Simulation summary

AsGa2InSb2 (Cmc21) / HSE06 / calculated band gap Eg 0.75 eV
Ag2CsS2Se2V (P2) / G0W0 with spin-orbit coupling / calculated band gap Eg 1.93 eV
Mg5Nb4O15 (P1) / HSE06 / calculated band gap Eg 4.75 eV
Tl2Nb4O11 (C2/c) / HSE06 / calculated band gap Eg 2.45 eV
B2S4Sr (Cccm) / HSE06 / calculated band gap Eg 3.46 eV
Ga15IrO40Sn7Ti (P1), start: r²SCAN / GW (G0W0@r2SCAN) / calculated band gap Eg 2.49 eV
In2O12Rb4SnTa2 (P-3m1) / G0W0 with spin-orbit coupling / calculated band gap Eg 5.09 eV
CsLa2O6Pa (P-3m1) / HSE06 / calculated band gap Eg 4.57 eV
Ba31CaN32SiTi7 (P1) / r2SCANh / calculated band gap Eg 1.89 eV
O14Ru4Ta3 (P42/mnm) / r2SCAN / calculated band gap Eg 0.00 eV
MoO6Te (P21/c) / r2SCAN+U / calculated band gap Eg 2.16 eV
O14SmTi4Y3 (R-3m) / r2SCANh (remark: 4f levels left out) / calculated band gap Eg 4.21 eV
Cr3O8Si2 (Cmce) / HSE06 / calculated band gap Eg 1.82 eV
BiIr2O6 (P-31m) / HSE06 / calculated band gap Eg 0.76 eV
ZnGe2P2 (I41/amd) / HSE06 / calculated band gap Eg 0.20 eV
N6Sc2Th3 (R-3c) / HSEsol / calculated band gap Eg 2.34 eV